formula	symmetry	functional	minimum optical phonon frequency ω_min at the Γ point (imaginary modes negative) [cm-1]
F8InPt2	C2/m, monoclinic	rVV10	-52.80